Computed values

Co2Ag2Cu [R3m], (11-20) surface, 6.6 Å film
functional: DFT (r2SCAN)
work function: 4.24 eV